First-principles data

With r2SCAN+rVV10, we obtain for HfZrPtS6 (space group Cm) a cell parameter a of 13.44 angstrom, a cell parameter along the b axis of 3.612 angstrom, a c-axis lattice parameter of 8.252 angstrom, a ρ of 5.674 g cm⁻³, an average nearest-neighbor distance of 2.465 angstrom and a β angle of the conventional unit cell of 106.2 deg. Calculations on SrBeAsH (space group P3m1) with MACE-MPA-0 (machine-learned potential) yield a volume of 16 Å³ per atom. With PET-MAD-S 1.6+D3(BJ) (machine-learned potential), we obtain for Fr2KLaI6 (space group Fm-3m) a ΔH_f of -2.0 eV/atom. Calculations on NaLi3Te2 (space group P-4m2, no. 115) with RPA@r2SCAN (remark: doubtful: it includes the strain energy of another functional's geometry) yield a ΔH_f of -1.2 eV/atom. Calculations on CdGaAsSe (space group R3m, no. 160) with DFT-r2SCAN yield a frequency of the lowest Γ-point optical mode (negative values denote imaginary frequencies) of 45.38 cm-1. Calculations on Mg2AgZnHg2 (space group C2/m, no. 12) with PBEsol+D3 (remark: doubtful: it includes the strain energy of another functional's geometry) yield a ΔH_f of -0.1 eV/atom. Calculations on Y3ZnHgIn (space group I4/mmm, no. 139) with DFT-PBEsol yield a D(E) averaged from about 0.4 eV below to about 0.4 eV above E_F of 0.800 states/eV per atom, an arithmetic mean of the Voigt and Reuss shear moduli of 28.68 GPa, a Young's modulus E in the Hill approximation of 75.59 GPa, a maximum zone-centre vibrational frequency of the computational cell of 175.8 cm-1, a mixing energy relative to Y3Zn2In and Y3Hg2In in the P4/mmm structure of 10.81 meV atom⁻¹ and a Poisson's ratio (Voigt–Reuss–Hill average) of 0.318. Calculations on Ca2AsF (space group Pmmn, no. 59) with DFT-PBEsol yield a volume of 22 Å³ per atom. With DFT-PBEsol, we obtain for Ga5AlN4Sb2 (space group Pmm2) a frequency of the lowest Γ-point optical mode (negative values denote imaginary frequencies) of -293.1 cm-1. Experiment gives unstrained Ca2LaTaO6 (P21/c) a static permittivity of 23 (ceramic, at microwave frequency). Calculations on Ca2LaTaO6 (space group R-3, no. 148) (biaxial ε_∥ = +0.8%, (0001) plane) with DFT-r2SCAN yield a static dielectric constant ε_0 of 29. With DFT-HSE06, we obtain for Mg2Zr3O8 (space group C2/m, no. 12) a volume of 13 Å³ per atom. With SG4, we obtain for Zr3Ti5N4 (space group Imm2, no. 44) a ΔH_f of -1.4 eV/atom. Calculations on MgZn2O3 (space group P3m1, no. 156) (+3% biaxial (0001) strain at constant perpendicular cell length) with DFT (LDA) yield a ΔE vs. the undeformed cell of 21.28 meV atom⁻¹ and an average in-plane stress (tensile positive) of 9.459 GPa. Calculations on CrAlS3 (space group Cmc21, no. 36) with DFT-HSE06 yield a largest local magnetic moment (spin contribution) of 2.975 μ_B. With PET-OMat-S (machine-learned potential), we obtain for SrNiCuGa (space group R3m, no. 160) a frequency of the lowest Γ-point optical mode (negative values denote imaginary frequencies) of 71.47 cm-1. Calculations on MoPt2 (space group Immm, no. 71) (-1.5% axial strain in the [100] direction) with PBEsol+DMFT yield a largest screened d-shell local moment in the paramagnetic phase of 0.112 μ_B, a largest instantaneous d-shell magnetic moment of 1.782 μ_B and a mass enhancement m*/m of 1.079.